Simulation summary

Compound & Case & Theory & Remark & Result \\
\hline
reaction Al(CH3)2Cl* → Al(CH3)Cl* + CH3* on Al/Ni-terminated NiAl(110) precovered with 7.5 CH3 per nm² & slab area 0.94 × 10⁻¹⁴ cm² per cell & harmonic transition-state theory on RPBE//rev-vdW-DF2 & an adsorbed state may be short-lived; the layer has a lower arrangement that the search missed; the barrier may be far too high, as the path may not begin at the reactant's lowest pose; the saddle has no imaginary mode on a rigid slab; the layer rearranges into a higher form than its reference, and a lower one may exist; may be too fast, as any rise to the separated fragments isn't counted; the reactant is unbound in this method, so this means little & lg(k_fwd/s⁻¹) at 200 °C -13.9; lg(k_fwd/s⁻¹) at 300 °C -9.8; lg(k_fwd/s⁻¹) at 400 °C -6.9 \\
Si dangling bond (backed by three O) with Sb in place of the Si near the interface of nitrided SiO2 on Si(001) & in the amorphous SiO2, 5.9 Å away from interface 1 & r2SCAN & one site in one model; not checked against measurements & passivation reaction energy (negative if exothermic) exchanging atoms with rhombohedral Sb and Si (Fermi level at mid-gap of Si) 1.70 eV \\
the aqueous cleavage of the Si-N bond of SiF3-NHSiF3 (a cluster model of silicon nitride) by F⁻ & 3 further explicit waters, etchant at 1 mol/L, associative path & PBE0-D3(BJ)/SMD//B3LYP-D4 & this method missed its lab check & Gibbs free energy of the fourth transition state (Si-N bond cleavage) relative to the separated reactants at 25 °C -39.3 kJ mol⁻¹; free energy of the product complex with respect to the isolated reactants at 25 °C -58.5 kJ mol⁻¹ \\
Ru(0001), with a quarter layer of O in hcp hollows (2×2) & band of the C-H stretch of CH bonded to two C and Ru (8 modes per cell) at the reacting site after the step RuCp2 → C10H9Ru* + H* (RuCp2 dissociates at a C-H bond of a ring), 1.0 nm² cell & r2SCAN+rVV10 & not checked against measurements; the product may have lower forms & absolute IR intensity A per cell (E-field perpendicular to the surface) 5.5 km/mol \\